DFT results

When Ba₂P₃ (P2₁/c) is calculated with r2SCAN+rVV10, the energy above hull is 34 meV/atom, the cohesive energy is 4.12 eV/atom and the density is 4.34 g/cm³.

When Sc₆NiPd₅ (Immm) is calculated with DFT-r2SCAN, the colour CIELAB (L*) is 71, the colour CIELAB (a*) is 0.00, the colour CIELAB (b*) is 23 and the colour CIELAB (C*) is 23.